Simulation summary

[r2SCAN+U] cubic Rb₂WTcO₆ [#225]: volume = 12.6 Å³ per atom
[HSE06] cubic Mn₂WSi [#225]: computed band gap = 0.00 eV